Computed values

TaW2(0 0 1) surface (Fmmm), t_film = 6.7 Å | DFT (PBEsol) | work function Φ: 4.96 eV
Pd2Si (P-62m), (10-10) surface, 16.7 Å film | DFT (PBEsol) | work function Φ: 4.74 eV [lab value: Pd2Si (P-62m): work function 5.1 eV]
ordered Zr0.5Ti0.5Si(0 1 0) surface (P2_1/m), t_film = 7.4 Å | PW91 | work function Φ: 3.73 eV
TiS, thin (11-20)-oriented layer, around 11 angstroms thick, outermost sulfur swapped out for oxygen | PW91 | work function Φ: 3.08 eV
CoNi (R-3m), (10-10) surface, 5.6 Å film | optB88-vdW | work function Φ: 4.50 eV
Mn2FeNi (P4/mmm), (110) surface, 4.0 Å film | DFT (PBEsol) | work function Φ: 4.28 eV
CoTe2, thin (010)-oriented layer, around 9 angstroms thick, outermost tellurium swapped out for selenium | DFT (PBE) | work function Φ: 4.97 eV
PdSeS(0 1 0) surface (Pca2_1), t_film = 17.1 Å | r2SCAN meta-GGA | work function Φ: 4.42 eV
Ag2InN2I(1 0 0) surface (I-4m2), t_film = 4.3 Å | DFT (PBEsol) | work function Φ: 4.81 eV
MoRu(11-20) surface (P-6m2), t_film = 6.9 Å | DFT (PBE) | work function Φ: 4.14 eV
Li2ZnGe(1 1 0) surface (F-43m), t_film = 6.5 Å | DFT-LDA | work function Φ: 4.07 eV
La, thin (0001)-oriented layer, around 9 angstroms thick, outermost lanthanum swapped out for yttrium | DFT-LDA | work function Φ: 3.44 eV
ordered SnSi1.5Ge0.5C2(11-20) surface (R3m), t_film = 5.1 Å | DFT (PBEsol) | work function Φ: 4.77 eV
NiSi2 (Fm-3m), (111) surface, 15.6 Å film | DFT (PBEsol) | work function Φ: 4.62 eV [lab value: NiSi2 (Fm-3m): work function 5.03 eV]
Ru3RhCo2Al6(1 0 0) surface (P2/m), t_film = 6.2 Å | r2SCAN meta-GGA | work function Φ: 4.78 eV
ScZn3(0001) surface (P6_3/mmc), t_film = 8.8 Å | DFT (PBE) | work function Φ: 3.97 eV
NbWMo(0 1 0) surface (Fmm2), t_film = 6.8 Å | DFT (PBEsol) | work function Φ: 4.77 eV
Al2GeI2, arsenic at the germanium position (As_Ge) in a sheet, substituted fraction x = 1/7 | DFT (PBE) | work function Φ: 4.59 eV
TiMoSi2(1 0 0) surface (Pmn2_1), t_film = 5.9 Å | DFT (PBEsol) | work function Φ: 4.49 eV
CoFe (Cmmm), (010) surface, 4.0 Å film | DFT (PBE) | work function Φ: 4.85 eV
ordered Hf0.2Ti0.8N(0 0 1) surface (Immm), t_film = 22.7 Å | DFT (PBE) | work function Φ: 2.99 eV
YIn2N3 (Immm), (001) surface, 10.0 Å film | DFT (PBEsol) | work function Φ: 4.97 eV
ScHf3 (P63/mmc), (0001) surface, 7.6 Å film | DFT (PBE) | work function Φ: 4.13 eV
Fe3PtPd2(1 1 0) surface (P4/mmm), t_film = 5.8 Å | DFT (PBE) | work function Φ: 4.72 eV
ordered Hf0.5Ti0.5N(1 1 0) surface (P4/mmm), t_film = 6.6 Å | RPBE | work function Φ: 2.27 eV
rhombohedral Sb(10-11) surface, t_film = 10.8 Å | DFT (PBE) | work function Φ: 4.51 eV [lab value: Sb (R-3m): work function 4.56 eV (approximate, photoelectric threshold)]
LaY4N5 (R-3m), (11-20) surface, 5.3 Å film | r²SCAN+rVV10 | work function Φ: 2.67 eV
SrCu2Ga(11-20) surface (R-3m), t_film = 4.2 Å | PBE+D3(BJ) | work function Φ: 3.24 eV
WC-type VC(11-20) surface, t_film = 9.8 Å | r2SCAN meta-GGA (remark: doubtful) | work function Φ: 4.22 eV [lab value: VC (Fm-3m): work function 3.85 eV (298 K)]
Pt2Si (P-62m), (10-10) surface, 22.5 Å film | DFT-LDA | work function Φ: 5.24 eV [lab value: Pt2Si (I4/mmm): work function 5.6 eV]
Co2B(1 0 1) surface (I4/mcm), t_film = 6.4 Å | DFT-LDA | work function Φ: 5.10 eV
NbAs(1 0 0) surface (I4_1md), t_film = 3.5 Å | rev-vdW-DF2 | work function Φ: 5.03 eV